Simulation summary

Calculations on rhombohedral AgNO3 (#167) with DFT-r2SCAN yield a ρ of 6.079 g/cm³, a ⟨dNN⟩ of 1.902 angstrom, a lattice constant a of 5.096 angstrom, a c-axis lattice parameter of 12.38 angstrom and an average distance from the N site to its 6 nearest neighbors of 1.849 angstrom. As measured, AgNO3 (Pbca) has a density of 4.352 g/cm³ (292 K).